First-principles data

r2SCAN meta-GGA run on CaScAg2 (P4/mmm) finished: magnitude of CQ(Sc) = 5.11 MHz, max. NQR freq. (Sc) = 1.09 MHz, zz component of the Ag electric-field-gradient tensor in its principal axis system = -1.91 ×10²¹ V/m², EFG asymmetry (Ag) = 0.00
r2SCAN meta-GGA run on LiAsSe2 (Cc) finished: magnitude of CQ(As) = 127 MHz, max. NQR freq. (As) = 65.0 MHz